First-principles data

With transition-state theory on r2SCAN+rVV10, we obtain for the reaction [C7H5O2]* + HfCl4 → Cl* + [C7H5O2]HfCl3* at a full inhibitor layer of benzoic acid (bound by PhCOOH + OH* → C7H5O2* + H2O; 5.0 per nm²), less one molecule per cell, on amorphous HfO2 with 6.7 OH/nm² (cell footprint 1.19 nm², gas pressure set to 10 Pa) (remark: not checked against measurements; an unconfirmed saddle; in the adsorbed product the ligand only bridges to the surface; one patch of a glass that a learned potential made; other bonds change too; the product can fall back, so it assumes a further step that takes 1 s; with estimated vibrations) a log10 of the net rate per site in s⁻¹ at 150 °C, ignoring competing reactions of -10.3, a log10 of the net rate per site in s⁻¹ at 250 °C, ignoring competing reactions of -10.9 and a log10 of the net rate per site in s⁻¹ at 350 °C, ignoring competing reactions of -11.3. Calculations on the reaction Hf(NMe2)4 → Hf(NMe2)3* + NMe2* (Hf(NMe2)4 = tetrakis(dimethylamido)hafnium) at a full inhibitor layer of butyltrihydroxysilane (bound by Si(nBu)(OH)3 → SiC4H11O3* + ½ H2; 5.4 per nm²), less one molecule per cell, on clean (110) surface of tungsten (cell footprint 1.48 nm², gas pressure set to 10 Pa) with transition-state theory on rev-vdW-DF2//r2SCAN+rVV10 (remark: not checked against measurements; from a constrained structure, not a true saddle; the final products' energy is unknown; the inhibitors move aside, over an unknown barrier; the reference layer relaxed to a lower form; with estimated vibrations) yield a log10 of the net rate per site in s⁻¹ at 150 °C, ignoring competing reactions of -69.0, a log10 of the net rate per site in s⁻¹ at 250 °C, ignoring competing reactions of -57.1 and a log10 of the net rate per site in s⁻¹ at 350 °C, ignoring competing reactions of -49.1. With transition-state theory on r2SCAN+rVV10, we obtain for the reaction O-H* + HfCl4 → O-HfCl3* + HCl at a full inhibitor layer of (dimethylamino)dimethyl(3,3,3-trifluoropropyl)silane (bound by SiMe2(C2H4CF3)(NMe2) + H* → SiC5H10F3* + C2H7N; 2.1 per nm²) on amorphous SiO2 with 4.1 OH/nm² (cell footprint 1.45 nm², gas pressure set to 10 Pa) (remark: not checked against measurements; one patch of a glass that a learned potential made; the slab has a lower form; with estimated vibrations) a log10 of the net rate per site in s⁻¹ at 150 °C, ignoring competing reactions of -2.2, a log10 of the net rate per site in s⁻¹ at 250 °C, ignoring competing reactions of -1.9 and a log10 of the net rate per site in s⁻¹ at 350 °C, ignoring competing reactions of -1.6.